Simulation summary

amorphous SiO<sub>2</sub> film surface with an areal OH density of 4.1/nm², hexanethiol adsorbed, 1.45 nm² cell, gas at 10 Pa / transition-state theory on optB88-vdW//r²SCAN+rVV10 (remark: not checked against measurements; one patch of a glass that a learned potential made; the slab has a lower form) / log₁₀ of the equilibrium fractional surface coverage of the undissociated molecule at 250 °C, reactions excluded: -2.3